Simulation summary

amorphous InGaZnO4 (cooled at 270 K/ps), O atom (bonded to 2 In and 2 Zn; 3.70 Å from the defect) at interstitial H (charge +1; as a hydroxyl; nearest metals Ga at 2.5 Å, In at 2.7 Å, Zn at 3.0 Å, In at 3.2 Å and Ga at 3.6 Å) by DFT (r2SCAN) (remark: such values missed their lab check; a learned potential made the glass) => ¹⁷O NMR quadrupolar coupling parameter C_Q -1.68 MHz, asymmetry parameter of the nuclear quadrupole interaction 0.61